Formula  Space group  Case  Method  Remark  Result
GaN$_2$Zr$_3$  No. 194  Al$_{Ga}$, 1 in 6  vdW-DF3-opt2  -  density of states within about 0.4 eV of the Fermi energy 0.448 states/eV per atom
C15 ytterbium dialuminide  -  -  optB86b-vdW  -  density of states within about 0.4 eV of the Fermi energy 0.474 states/eV per atom
Au2In2SnSb  P-4m2  Bi substituting for Sb, 1 in 4  r2SCAN  -  density of states within about 0.4 eV of the Fermi energy 0.387 states/eV per atom
MoN$_6$Ta$_5$  No. 174  neutral V$_{Ta}$ (site 1 of 4), 36-atom cell  PBEsol  -  density of states within about 0.4 eV of the Fermi energy 0.195 states/eV per atom
CHfSZr  No. 160  neutral V$_{C}$, 28-atom cell  HSE06  -  density of states within about 0.4 eV of the Fermi energy 0.272 states/eV per atom
HfMoRhZr  No. 216  -  HSE06  -  density of states within about 0.4 eV of the Fermi energy 0.540 states/eV per atom
Al$_3$LaNi$_2$  No. 191  neutral V$_{La}$, 36-atom cell  r2SCAN  -  density of states within about 0.4 eV of the Fermi energy 0.647 states/eV per atom
CrNi14Ga  P4/mmm  neutral Ni vacancy (site 2 of 5), 32-atom cell  PBEsol  -  density of states within about 0.4 eV of the Fermi energy 1.414 states/eV per atom; spin polarization around the Fermi energy -26.64 %; total magnetic moment per cell 11.46 μB; maximum local spin moment 0.796 μB
Ge$_3$La$_2$SnZn$_4$  No. 21  In$_{Ge}$ (4-fold site), 1 in 9  optPBE-vdW  -  density of states within about 0.4 eV of the Fermi energy 0.413 states/eV per atom
La$_3$Pt$_4$  No. 148  Co$_{Pt}$ (site 2 of 3), 1 in 16  SOGGA  -  density of states within about 0.4 eV of the Fermi energy 0.513 states/eV per atom
BrCoO$_2$Sr  No. 63  Cl$_{Br}$, 1 in 6  LDA  -  density of states within about 0.4 eV of the Fermi energy 0.646 states/eV per atom; spin polarization around the Fermi energy -91.23 %; total magnetic moment per cell 11.99 μB; maximum local spin moment 1.610 μB
Zr2Cu2Ga3  P21/m  -  HSE06  doubtful: the average over energy may be far from the value at the Fermi level itself, and can even change the other way  density of states within about 0.4 eV of the Fermi energy 0.261 states/eV per atom
In$_3$PtY$_4$  No. 123  Au$_{Pt}$, 1 in 4  HSE06  -  density of states within about 0.4 eV of the Fermi energy 0.445 states/eV per atom
Al$_2$CuNiRu$_2$  No. 99  neutral Ni$_{Al}$ (8-fold site), 24-atom cell  LDA  -  density of states within about 0.4 eV of the Fermi energy 0.917 states/eV per atom
CrAu6In  P4/mmm  neutral Cr-on-In antisite, 32-atom cell  HSE06  not the ground state  density of states within about 0.4 eV of the Fermi energy 0.292 states/eV per atom; spin polarization around the Fermi energy 2.32 %; total magnetic moment per cell 22.57 μB; maximum local spin moment 4.201 μB
AsCo$_6$MgP$_3$  No. 187  Ir$_{Co}$ (4-fold site), 1 in 18  rev-vdW-DF2  -  density of states within about 0.4 eV of the Fermi energy 0.625 states/eV per atom
Co5Pd4Ni3  Cm  neutral Ni vacancy (site 1 of 3), 36-atom cell  r2SCAN  -  density of states within about 0.4 eV of the Fermi energy 0.912 states/eV per atom; spin polarization around the Fermi energy -71.47 %; total magnetic moment per cell 38.79 μB; maximum local spin moment 2.139 μB
Ge$_3$Y$_5$  No. 193  Ag$_{Ge}$, 1 in 12  PBEsol  -  density of states within about 0.4 eV of the Fermi energy 0.736 states/eV per atom
Rh$_3$W  No. 194  Pd$_{Rh}$, 1 in 18  r²SCAN+SOC  doubtful: the average over energy may be far from the value at the Fermi level itself, and can even change the other way  density of states within about 0.4 eV of the Fermi energy 0.698 states/eV per atom
La5SnTe4  I4/m  Y substituting for La (next to 1 Sn and 5 Te), 1 in 15  rev-vdW-DF2  -  density of states within about 0.4 eV of the Fermi energy 0.501 states/eV per atom
Ca2Au4InAl3  P-4m2  neutral In-on-Au antisite (site 1 of 3), 30-atom cell  HSE06  -  density of states within about 0.4 eV of the Fermi energy 0.337 states/eV per atom
AlMg$_{14}$Sn  No. 38  -  r²SCAN-L  doubtful  density of states within about 0.4 eV of the Fermi energy 0.382 states/eV per atom
As$_4$CuGe$_3$  No. 31  Sb$_{As}$ (site 1 of 3), 1 in 16  r²SCAN+D3(BJ)-ATM  -  density of states within about 0.4 eV of the Fermi energy 0.239 states/eV per atom
Co$_2$GeMn  No. 225  Re$_{Mn}$, 1 in 8  r2SCAN  -  density of states within about 0.4 eV of the Fermi energy 0.345 states/eV per atom; spin polarization around the Fermi energy 74.89 %; total magnetic moment per cell 40.01 μB; maximum local spin moment 3.332 μB